First-principles data

## vulcanite CuTe (space group Pmmn)
r²SCAN+rVV10 results
ρ: 6.99 g/cm^3
energy relative to the most stable decomposition products: -1 meV/atom
cohesive energy of the solid: 3.39 eV/atom
DOS at the Fermi level: 0.35 per eV per atom
expt.: density = 7.09 g/cm³ (orthorhombic, 298 K), cohesive energy = 578 kJ/mol (heats of formation)

## BaZn2(AsO4)2 (space group P2_1/c)
DFT (r2SCAN) results
bulk modulus B0: 55 GPa

## Ba4HfO6 (space group R-3c), Cu at an interstitial site
DFT (r2SCAN) results
binding energy Eb of one inserted Cu atom: -3.18 eV
ΔV on adding one Cu atom: 19.1 Å3
change in total magnetization of the cell upon insertion of one Cu atom: 1 μB

## Sr2NiCu (space group P6_3/mmc)
r²SCAN+rVV10 results
average volume per atom: 29.4 A^3/atom

## BaCa6O(PO4)4 (space group R-3m), Na at an interstitial site
the study of a defect (r²SCAN, against HSE06's band edges) results
mid-gap defect formation energy in the most favourable chemical-potential limit: 1.29 eV
interstitial E_f at EF = Eg/2 (elemental chemical potential): 0.64 eV

## Hg3Sb2As4 (space group C2/c)
r²SCAN+rVV10 results
net magnetic moment μ: 0.00 μB/atom

## Hg2SiO4 (space group Pnma)
hybrid DFT (HSE06) results
computed min. direct gap: 1.82 eV

## In5SnSb3Te (space group P1)
r²SCANh results
computed min. direct gap: 0.42 eV
ρ: 5.57 g/cm^3
energy relative to the most stable decomposition products: 4 meV/atom

## Zr8C2O (space group C2/m)
r²SCAN+rVV10 results
average volume per atom: 18.0 A^3/atom

## Ti10Ge3As3 (space group P-62m)
r²SCAN+rVV10 results
heat of formation: -0.89 eV/atom

## B2 CoGa, (110) surface plane
RPBE results
DFT-RPBE adsorption energy E_ads of O: 0.307 eV

## Pt3Ge2 (space group Pnma), Co at an interstitial site
DFT (r2SCAN) results
binding energy Eb of one inserted Co atom: -0.84 eV
ΔV on adding one Co atom: 13.9 Å3
change in total magnetization of the cell upon insertion of one Co atom: 1.61 μB